Simulation summary

When 15R-SiC ((0001) in-plane biaxial strain of -0.75%) is calculated with PET-OMat-S (machine-learned potential), the energy relative to the unstrained cell is 2.182 meV/atom and the mean in-plane stress, positive in tension is -4.498 GPa. We ran LDA on zinc-blende FeO (F-43m) (on the lattice of ZnO) and found that its magnetic moment is 2.0 μB/atom. When Mo1 O6 Sr2 Ti1 (I4/m, tetragonal) is calculated with LDA, the density of states within about 0.2 eV of the Fermi level is 0.303 states/eV per atom and the largest spin moment on one atom is 0.000 μB. When SnSiGe2 (P3m1) is calculated with GGA-PBE, the lattice constant a is 4.157 Å, the lattice constant c is 6.894 Å, the density is 4.700 g/cm³ and the mean distance to the nearest neighbour is 2.497 Å.